First-principles data

We ran r2SCAN on trigonal BaZnSnF6 in P3 and found that its calculated E_g (nonpolar reference) is 3.55 eV.

We ran r2SCAN on monoclinic Ag3PdF7 in Cm and found that its calculated E_g (nonpolar reference) is 0.71 eV.

When orthorhombic Y2CrS4 in Pca21 is calculated with r2SCAN, the calculated E_g (nonpolar reference) is 0.66 eV.

When monoclinic YBi3Cr4O12 in Pm is calculated with r2SCAN+U, the calculated E_g (nonpolar reference) is 1.06 eV.

When HCl phase III is calculated with r2SCAN+rVV10, the calculated E_g (nonpolar reference) is 6.79 eV.